Computed values

The ligand transfer F* + Si(CH3)4 → CH3* + SiF(CH3)3, which hands CH3 to a top Hf atom (originally bonded to 5 F and 1 O) on non-crystalline HfO2 with 6.7 F atoms per square nanometre (1.19 nm² cell) was studied in HSE06-D3(BJ)//r2SCAN+rVV10 (remark: not checked against measurements; one patch of a glass that a learned potential made; the surface is metastable, as it has a lower form), where its adsorption energy E_ads prior to reaction, with negative values for exothermic adsorption equals -0.83 eV, its E_rxn, isolated reactants to isolated products equals 0.64 eV, its ΔE_rxn (separated reactants → adsorbed products, before desorption) equals 0.21 eV and its desorption energy of the volatile product equals 0.44 eV.

The reaction O-H* + SiMe3(NMe2) → O-SiMe3* + HNMe2 (first ligand exchange) on hydroxylated bixbyite Y2O3(111), with 3.1 bridging OH per nm² (1.94 nm² cell) was studied in ωB97M-V//r2SCAN+rVV10 (remark: not checked against measurements), where its E_ads of the unreacted molecule (negative = bound) equals -0.85 eV, its energy of reaction between isolated reactants and isolated products equals -1.12 eV, its ΔE_rxn from the separated reactants to the adsorbed products, prior to desorption equals -2.14 eV and its desorption energy of the gas-phase product equals 1.02 eV.

Within HSE06-D3(BJ)//r2SCAN+rVV10 with a CCSD(T) cluster correction, the etch step (*Si)(*SiH)SiF2 + H2O(g) → (*SiH)SiF2(OH) + *SiH (H2O breaking the Si-Si back bond; once the site has reacted with 1 HF) on Si(110), with one H on each top Si atom (1.25 nm² cell) (remark: not checked against measurements) is found to have an adsorption energy ΔE_ads of the unreacted species (more negative = more strongly bound) of -0.19 eV and a ΔE_rxn from isolated reactants to product of -1.63 eV.

The ligand transfer O* + MoF6 → O-MoF5* + F*, which hands F to a top Mo atom (originally bonded to 6 O) on clean α-MoO3(010) surface (1.29 nm² cell) was studied in HSE06-D3(BJ)//r2SCAN+rVV10 (remark: not checked against measurements; the slab may be too thin), where its adsorption energy E_ads prior to reaction, with negative values for exothermic adsorption equals -0.37 eV and its reaction energy referenced to the separated reactants equals 0.47 eV.

The etch step (*O)2SiF2 + HF(g) → (*O)SiF3 + *OH (HF breaking the Si-O back bond; once the site has reacted with 1 HF) on OH-terminated a-SiO2, 4.1 OH/nm² (at a site where one Si atom starts bonded to F at 1.57, F at 1.58, O at 1.59, O at 1.61 Å, 1.45 nm² cell) was studied in r2SCAN+rVV10 (remark: not checked against measurements; one patch of a glass that a learned potential made; one site of one small amorphous model; the surface is metastable, as it has a lower form), where its adsorption energy E_ads prior to reaction, with negative values for exothermic adsorption equals -0.68 eV and its reaction energy referenced to the separated reactants equals -0.69 eV.

The reaction Zn(CH3)2(g) → ZnCH3* + CH3* (dissociative adsorption; ZnCH3 goes to the P atom and CH3 to the In atom) at two bonded surface atoms (bare In and bare P) on clean InP(110) (1.47 nm² cell) was studied in r2SCAN+rVV10 (remark: not checked against measurements), where its E_ads of the unreacted molecule (negative = bound) equals -0.99 eV and its energy of reaction, from isolated reactants to product equals -1.33 eV.

Within HSE06-D3(BJ)//r2SCAN+rVV10, the reaction SiCl2(g) → SiCl2* (addition to dangling bonds; the Si atom bridges the two sites) at the two atoms of one dimer (bare Ge and bare Ge) on H-terminated Ge(001)-(2×1) except at the reaction site (2.56 nm² cell) (remark: not checked against measurements; one of the step's bonds has already formed) is found to have an E_ads of the unreacted molecule (negative = bound) of -1.53 eV.

The reaction N2H4 → NHNH2* + H* (dissociative adsorption) on Ru(0001), with a quarter layer of O in hcp hollows (2×2) (1.01 nm² cell) was studied in r2SCAN+rVV10 (remark: not checked against measurements), where its E_ads of the unreacted molecule (negative = bound) equals -1.83 eV, its energy of reaction, from isolated reactants to product equals -1.37 eV and its reaction energy at the most stable site found, from separated reactants to product equals -2.33 eV.

The reaction Si-H* + SiH3(NiPr2) → Si-SiH3* + HNiPr2 (ligand exchange on a hydrogen-ended surface) on Si0.5Ge0.5 (100) (2x1, H termination, 1 H/dimer atom) (1.22 nm² cell) was studied in r2SCAN+rVV10 (remark: not checked against measurements; one random arrangement of the alloy), where its E_ads of the unreacted molecule (negative = bound) equals -0.45 eV and its energy of reaction between isolated reactants and isolated products equals -0.03 eV.

Within RPBE//r2SCAN+rVV10, the reaction N-Si(SiCl3)Cl2* + H → N-Si(SiCl3)Cl* + HCl (ligand's removal by a hydrogen atom; following N-H* + Si2Cl6 → N-Si(SiCl3)Cl2* + HCl; the grafted Si is bonded to one NH of the surface; SiCl3 = trichlorosilyl) on β-phase Si3N4(0001) with surface group densities of 6.0 nm⁻² (NH2) and 6.0 nm⁻² (NH) (1.50 nm² cell) (remark: not checked against measurements) is found to have an E_ads of the unreacted molecule (negative = bound) of 0.11 eV, an energy of reaction between isolated reactants and isolated products of -0.38 eV, a ΔE_rxn from the separated reactants to the adsorbed products, prior to desorption of -0.33 eV and a desorption energy of the gas-phase product of -0.06 eV.

The reaction SiH4(g) → SiH3* + H* (dissociative adsorption) at the two atoms of one dimer (bare Si and bare Si) on clean Si0.75Ge0.25(001)-2×1 (2.41 nm² cell) was studied in RPBE//r2SCAN+rVV10 (remark: not checked against measurements; one random arrangement of the alloy), where its E_ads of the unreacted molecule (negative = bound) equals 0.16 eV and its energy of reaction, from isolated reactants to product equals -1.63 eV.

Within RPBE//r2SCAN+rVV10, the reaction O-H* + AlMe2(OiPr) → O-AlMe(OiPr)* + CH4 (first ligand exchange) on OH-covered a-Ta2O5 with 4.7 OH nm⁻² (1.27 nm² cell) (remark: not checked against measurements; one patch of a glass that a learned potential made) is found to have an E_ads of the unreacted molecule (negative = bound) of -1.00 eV, an energy of reaction between isolated reactants and isolated products of -2.46 eV, a ΔE_rxn from the separated reactants to the adsorbed products, prior to desorption of -2.21 eV and a desorption energy of the gas-phase product of -0.25 eV.

The reaction SiH3(g) + H* → SiH4(g) (abstraction by a radical) at a surface C atom at a step's edge on H-terminated 4H-SiC(0001) with bilayer steps (2.62 nm² cell) was studied in RPBE//r2SCAN+rVV10 (remark: not checked against measurements), where its E_ads of the unreacted molecule (negative = bound) equals 0.08 eV, its energy of reaction between isolated reactants and isolated products equals 0.37 eV, its ΔE_rxn from the separated reactants to the adsorbed products, prior to desorption equals 0.49 eV and its desorption energy of the gas-phase product equals -0.12 eV.

The ligand transfer F* + Zn(CH3)2 → CH3* + ZnF(CH3), which hands CH3 to a top Al atom (originally bonded to 3 O and 3 F) on fluorinated (0001)-oriented alpha-phase Al2O3, fluorine areal density 15.3×10¹⁴ cm⁻² (1.37 nm² cell) was studied in r2SCAN+rVV10 (remark: not checked against measurements), where its adsorption energy E_ads prior to reaction, with negative values for exothermic adsorption equals -0.30 eV and its reaction energy from the separated reactants to the separated products, in the surface's lowest form found equals 1.84 eV.

Within HSE06-D3(BJ)//r2SCAN+rVV10, the reaction GaCl3(g) → GaCl2* + Cl* (dissociative adsorption; GaCl2 goes to the Ga adatom and Cl to the Ga rest atom) at an adatom and the nearest rest atom (bare Ga and bare Ga) on clean GaN(0001)-2×2 with Ga adatoms (1.05 nm² cell) (remark: not checked against measurements) is found to have an E_ads of the unreacted molecule (negative = bound) of -3.45 eV and an energy of reaction, from isolated reactants to product of -3.87 eV.

The reaction O-Ti(NMe2)3* + H2O → O-Ti(NMe2)2(OH)* + HNMe2 (co-reactant's ligand exchange; following O-H* + Ti(NMe2)4 → O-Ti(NMe2)3* + HNMe2; the grafted Ti is bonded to one O of the surface) on hydroxylated anatase TiO2(001) with 4.7 terminal OH/nm² (1.28 nm² cell) was studied in r2SCAN+rVV10 (remark: not checked against measurements), where its E_ads of the unreacted molecule (negative = bound) equals -0.70 eV, its energy of reaction between isolated reactants and isolated products equals -0.44 eV, its energy change from the separated reactants to the separated products, at the energetically preferred site found equals -0.69 eV, its ΔE_rxn from the separated reactants to the adsorbed products, prior to desorption equals -0.87 eV and its desorption energy of the gas-phase product equals 0.43 eV.

The ligand transfer Cl* + Si(CH3)3(NMe2) → NMe2* + SiCl(CH3)3, which hands NMe2 to a top Ni atom (originally bonded to 5 Cl) on (10-14) NiCl2 (1.44 nm² cell) was studied in HSE06-D3(BJ)//r2SCAN+rVV10 (remark: not checked against measurements), where its adsorption energy E_ads prior to reaction, with negative values for exothermic adsorption equals -1.12 eV and its E_rxn, isolated reactants to isolated products equals 0.01 eV.